Simulation summary

* alpha-quartz SiO2 (P3221), N on O's site next to interstitial Cu, charge -1, spin 1/2, about C1 symmetry, nucleus: Si with 4 O at 1.65 to 1.74 Å and 1 Cu at 2.31 Å, 2.31 Å from the atom with the most spin: HSE06 (remark: this charge is never the stable one; the isotropic part lacks core polarization) isotropic hyperfine constant a(²⁹Si) -388 MHz, axial spin-dipolar term b of the ²⁹Si A-tensor (A∥ = a_iso + 2b) -25.1 MHz
* diamond cubic elemental silicon (No. 227), Cu_Si defect, charge 0, spin 1/2, about Cs symmetry, nucleus: Si with 3 Si at 2.32 to 2.39 Å and 1 Cu at 2.33 Å, 3.67 Å from the atom with the most spin: PBEsol on HSE06 geometries (remark: not the lowest state that a search found; not HSE06's ground state; a mean over unlike nuclei or directions; may be spin-contaminated; sensitive to the k-mesh; rough, as it's sensitive to the k-mesh; the isotropic part lacks core polarization) isotropic hyperfine constant a(²⁹Si) 10.9 MHz, axial spin-dipolar term b of the ²⁹Si A-tensor (A∥ = a_iso + 2b) 1.80 MHz
* β-Si3N4 (P63/m), C on N's site next to a vacancy of N, charge -1, spin 1/2, on the N site with 3 Si at a mean 1.73 Å and the N site with 3 Si at a mean 1.74 Å, about Cs symmetry, nucleus: Si with 2 N at 1.77 Å and 1 C at 1.78 Å, 3.0 Å from the atom with the most spin: DD-PBE0 on HSE06 geometries (remark: the isotropic part lacks core polarization) isotropic hyperfine constant a(²⁹Si) -256 MHz, axial spin-dipolar term b of the ²⁹Si A-tensor (A∥ = a_iso + 2b) -13.9 MHz
* zinc-blende carborundum, Cᵢ defect, 3C polytype, charge 0, spin 1, about D2d symmetry, nucleus: Si with 4 C at 1.87 to 1.89 Å, 7.33 Å from the atom with the most spin, mean of 8 alike: PBEsol on HSE06 geometries (remark: not a gapped ground state in this method; the isotropic part lacks core polarization) isotropic hyperfine constant a(²⁹Si) -4.14 MHz, axial spin-dipolar term b of the ²⁹Si A-tensor (A∥ = a_iso + 2b) -0.10 MHz